Ca2Au3 (space group Immm)
functional: r2SCAN meta-GGA
bulk modulus B: 68 GPa

La6Ge3SeS2 (space group No. 12)
functional: HSE06 hybrid DFT
calculated VBM–CBM gap: 0.0 eV

Cs7Au5H2 (space group No. 71)
functional: r2SCAN meta-GGA
avg. Bader charge (Cs): 0.71 e
avg. Bader charge (Au): -0.85 e
avg. Bader charge (H): -0.34 e

K3Eu(PO4)2 (space group No. 11)
functional: r2SCAN meta-GGA
B/G: 1.82
longitudinal sound velocity: 5.05 km s⁻¹
S-wave velocity VS: 2.85 km s⁻¹
Debye velocity: 3.17 km s⁻¹
θ_Debye: 389 K
amorphous limit of the lattice thermal conductivity: 1.0 W/m·K

CsMnMo2O8 (space group No. 12)
functional: HSE06 hybrid DFT
calculated VBM–CBM gap: 3.1 eV

AgMgRhCl6 (space group No. 163)
functional: r2SCAN meta-GGA
conduction-band effective mass: 2.60 mₑ

RbCuGaF6 (space group No. 5)
functional: r2SCAN+U
magnetic moment per atom: 0.1 μB/atom

NiTeSe2 (space group No. 1)
functional: r2SCAN meta-GGA
magnetic moment per atom: 0.0 μB/atom

Rb4Mn3Cl10 (space group No. 139)
functional: r2SCAN+U+rVV10
mean atoms-in-molecules (AIM) basin volume for Rb: 27.8 Å^3
mean atoms-in-molecules (AIM) basin volume for Mn: 11.0 Å^3
mean atoms-in-molecules (AIM) basin volume for Cl: 30.7 Å^3

ScRhGa2 (space group Cmcm)
functional: r2SCAN meta-GGA
average volume per atom: 17 Å³ per atom

Sr9Ni7O21 (space group P1)
functional: r2SCAN+U
effective mass of electrons at an angle of 17° to [01−1]: 7.0 mₑ
effective electron mass at 22° to the b* axis: 14 mₑ
electron m* at 18° relative to the a axis: 20 mₑ

filled skutterudite CaFe4Sb12
functional: r2SCAN meta-GGA
Ca 3d PDOS at EF (states/eV/Ca atom): 0.17
Fe 3d PDOS at EF (states/eV/Fe atom): 0.57
Sb 5s PDOS at EF (states/eV/Sb atom): 0.016
Sb 5p PDOS at EF (states/eV/Sb atom): 0.12

La4BiSb2Te (space group P2/m)
functional: r2SCAN+rVV10
interband contribution to ε2 at 0.5 eV: 1.7
interband contribution to ε2 at 0.75 eV: 0.45
interband contribution to ε2 at 1 eV: 0.50
interband contribution to ε2 at 1.25 eV: 2.5
interband contribution to ε2 at 1.5 eV: 5.4
interband contribution to ε2 at 2 eV: 8.8

BaCu2BiSb (space group No. 129)
functional: r2SCAN+rVV10
volume-specific absorption cross-section σ_abs/V of a small sphere in H₂O (400–700 nm): 14 μm²/μm³
volume-specific absorption cross-section σ_abs/V of a small sphere in H₂O (700–1350 nm): 9.4 μm²/μm³

La2PdAl (space group No. 123)
functional: r2SCAN meta-GGA
interband contribution to ε2 at 0.5 eV: 51
interband contribution to ε2 at 0.75 eV: 43
interband contribution to ε2 at 1 eV: 30
interband contribution to ε2 at 1.25 eV: 21
interband contribution to ε2 at 1.5 eV: 33
interband contribution to ε2 at 2 eV: 22

Sc4AuGaC2 (space group No. 187)
functional: r2SCAN meta-GGA
unscreened free-electron (Drude) plasma energy: 3.07 eV
lowest of the three principal unscreened plasma energies: 0.98 eV
energy of the lowest-lying plasmon: 12.57 eV
solar absorptance of an opaque sample: 49 %
visible light transmittance of a 10 nm film: 24 %
hyperbolic spectral bandwidth Δ(ħω): 0.00 eV

Mg8Ir2Pd (space group Immm)
functional: r2SCAN meta-GGA
reflectance at a wavelength of 450 nm: 51 %
reflectance at a wavelength of 550 nm: 60 %
reflectance at a wavelength of 633 nm: 63 %
reflectance at a wavelength of 650 nm: 63 %

MgAu2Ga (space group P63/mmc)
functional: r2SCAN meta-GGA
bulk modulus B: 107 GPa

Ni2Bi3Te (space group C2/m)
functional: r2SCAN meta-GGA
L* (CIELAB colour): 80
CIE 1976 a* coordinate: 0.00
color parameter b*: 2
metric chroma C*ab: 2

PdGaSn (space group No. 216), 119Sn Mössbauer spectrum
functional: r2SCAN meta-GGA
isomer shift (IS) at the Sn site relative to CaSnO3 or SnO2: 1.97 mm/s
tin quadrupole splitting Δ: 0.00 mm/s

KNiAs (space group No. 12)
functional: r2SCAN+rVV10
mean imaginary part of the interband dielectric function from 800 to 2500 nm: 21

Gd2Sc2Ga2O (space group No. 139)
functional: r2SCAN meta-GGA
DOS(EF): 0.34 per eV per atom

Tl3TiSb3S8 (space group No. 166)
functional: HSE06 hybrid DFT
calculated VBM–CBM gap: 0.7 eV

Ca6GeO8 (space group Fm-3m)
functional: r2SCAN meta-GGA
n-type DOS effective mass: 0.43 mₑ
conduction band effective density of states Nc at 300 K: 7e+18 cm^-3
splitting between the lowest and second-lowest conduction bands: 1.65 eV
hole eff. mass: 2.0 mₑ
mh* (DOS): 7.8 mₑ
effective valence band density of states (300 K): 5.5e+20 cm^-3